DFT results

Sm3FeO6 in Cmc21
functional: r2SCAN+U
magnetic moment at the iron sites with 4f moments omitted: 3.74 μ_B

Er2Y5Pd2Te2 in Imm2
functional: r²SCAN
magnetic moment at the erbium sites with 4f moments omitted: 0.04 μ_B